Calculated properties

Formula	Case	Method	Remark	E_mix (reference: Sn2S3Se and Sn2Te3Se sheets of the same type) [meV atom⁻¹]
Sn4Te3S3Se2	sheet	PBE	doubtful: it includes the strain energy of another functional's geometry	18.99